formula & symmetry & case & lab value & theory & result \\
\hline
Nd$_4$Bi$_3$Te & I4/mmm & - & - & r2SCAN+rVV10 & E$_{form}$ -1.36 eV/atom \\
Ti$_6$Ni$_7$Ga$_{16}$ & Fm-3m & - & - & r²SCAN & E$_{form}$ -0.45 eV/atom \\
La2ZnO4 & Pnma & - & - & HSE & calculated smallest direct gap 4.40 eV; bandgap calculated with spin–orbit coupling (SOC) 4.36 eV \\
LiCd$_2$GaS$_4$ & Pmn2$_1$ & - & - & r²SCAN & mean atomic volume 22.7 Å^3/atom \\
CaMg$_2$As$_2$ & P-3m1 & - & density 3.4 g/cm³ (Al2CaSi2 type, X-ray density) & r2SCAN+rVV10 & ρ$_{calc}$ 3.43 g/cc; ΔE vs. competing phases -112 meV atom⁻¹; cohesive energy 3.53 eV/atom \\
YTaB$_4$ & P6/mmm & - & - & r²SCAN & rigidity modulus 226 GPa; Young's modulus 512 GPa \\
Hf$_3$TaFe$_8$ & P3m1 & - & - & r²SCAN & rigidity modulus 96 GPa; Young's modulus 239 GPa \\
MnTiO3 & R3c & start: HSE06 & - & spin-polarised G0W0 from HSE06 (with r2SCAN+U's spin-orbit coupling added) & HSE06+G0W0 band gap with spin-orbit coupling 3.92 eV; exchange splitting of the conduction band minimum from G0W0 on top of HSE06 including spin-orbit coupling 0.00 eV; energy of the lowest unoccupied d state above the CBM (G0W0 on HSE06, with SOC) 0.00 eV \\